Calculated properties

When CH3 adlayer on the Ru(10-11) surface (in-plane cell area 0.93 nm²) is calculated with optB88-vdW//rev-vdW-DF2, the average adsorption energy per adsorbate at a coverage of 10.8 nm⁻² (negative if bound) is -1.81 eV.